First-principles data

trirutile LiNbWO6
functional: r²SCAN
net magnetic moment μ: 0.00 μB/atom

LiTiIn2 (#123)
functional: r²SCAN
maximum atomic magnetic moment μ_max: 0.40 μ_B
J_s: 0.08 T
magnitude of the spin polarisation P at the Fermi energy: 38 %
energy of the lowest non-ferromagnetic order relative to the ferromagnetic state: 7.4 meV per magnetic atom

Ac6CoIn2 (#71)
functional: r²SCAN
net magnetic moment μ: 0.00 μB/atom

SrLaFeN2 (#129)
functional: r²SCAN
atomic volume: 18.2 Å³/atom

Nd2Ru3Si3 (#129)
functional: r²SCAN
atomic volume: 18.5 Å³/atom

ordered Ba0.5Sr0.5PSe3 (#4)
functional: HSEsol
atomic volume: 27.3 Å³/atom

NaV3Se4 (#12)
functional: r²SCAN+rVV10
mass density: 5.37 g/cc
ΔE vs. competing phases: 37 meV/atom
cohesion energy: 4.41 eV/atom
Fermi-level density of states: 0.18 per eV per atom

CuS (copper(II) sulfide) (#164)
functional: r²SCAN+rVV10
mass density: 4.91 g/cc
ΔE vs. competing phases: 192 meV/atom
cohesion energy: 3.70 eV/atom
Fermi-level density of states: 0.29 per eV per atom
expt.: CuS (P63/mmc): density = 4.6 g/cm³ (288 to 298 K), cohesive energy = 670.2 kJ/mol (298.15 K, atomisation enthalpy at 298 K)

RbCoGe2O6 (#146)
functional: r²SCAN+rVV10
mass density: 4.56 g/cc
ΔE vs. competing phases: 9 meV/atom
cohesion energy: 4.93 eV/atom

Au3In2Sn4 (#44)
functional: r²SCAN
G: 13.1 GPa
Young's modulus: 37.2 GPa

Co2TiSi (#225), transition: Curie
functional: PBE force theorem
Curie–Weiss temperature from the magnetic force theorem: 570 K
force-theorem magnon bandwidth: 657 meV
force-theorem spin wave stiffness coefficient: 392 meV Å²

KNH2 (P21/m)
functional: r²SCAN
mass density: 1.75 g/cc
ΔE vs. competing phases: -101 meV/atom
cohesion energy: 3.00 eV/atom
expt.: density = 1.64 g/cm³ (298 K)